Relaxed structures from a DFT study of the gas-phase protolysis WH2Cp2 + CH3SH → WH(CH3S)Cp2 + H2

They can include metastable forms and fragments. Learned potentials proposed many of the starting structures.

A free molecule (11 C, 14 H, 1 S and 1 W atoms, singlet), relaxed in ωB97X-D3(BJ):
27
pbc="F F F"
W -0.329 0.055 -0.313
C 0.085 -1.319 2.748
H 0.925 -1.884 2.313
H -0.268 -1.858 3.641
H 0.467 -0.336 3.068
S -1.284 -1.155 1.583
C 0.581 1.767 0.938
H 1.416 1.662 1.627
C -0.796 1.761 1.279
H -1.202 1.524 2.259
C -1.567 1.988 0.118
H -2.654 2.003 0.075
C -0.677 2.178 -0.99
H -0.965 2.45 -2.003
C 0.654 2.059 -0.471
H 1.569 2.231 -1.031
C 1.382 -0.406 -1.679
H 2.13 0.327 -1.967
C 1.499 -1.327 -0.577
H 2.328 -1.406 0.123
C 0.377 -2.191 -0.65
H 0.135 -2.973 0.065
C -0.447 -1.797 -1.728
H -1.393 -2.26 -2.001
C 0.165 -0.68 -2.386
H -0.186 -0.202 -3.298
H -1.944 -0.21 -0.744
